DFT results

We ran PET-MAD-S 1.6 (machine-learned potential) on a neutral Va_{In} center (site 1 of 4) in monoclinic In4GaAs5 in Cm (30-atom cell, from the pure elements) and found that its defect formation energy is 3.87 eV. We ran DFT (PBEsol) on a neutral Mo vacancy (site 2 of 2) in Ta2Mo2SSe7 in P3m1 (36-atom cell) and found that its near-Fermi-level density of states (DOS, window half-width ≈ 0.4 eV) is 0.611 states/eV per atom. We ran optB88-vdW on a 2D sheet of rhombohedral GeSb2S2Te2 in R3m (1 layer) and found that its calculated band gap is 0.15 eV. We ran PET-MAD-S 1.6 (machine-learned potential) on the stannite copper cadmium germanium selenide (100) surface in I-42m (14.3 Å film) and found that its γ_surf is 0.71 J/m2.